We ran DFT (LDA) on K₃MgZnBiO₆ (C2) (remark: doubtful: it includes the strain energy of another functional's geometry) and found that its energy of formation is -1.7 eV/atom. When InGeGaSe3 (Fmm2) is calculated with WC, the calculated band gap is 0.0 eV.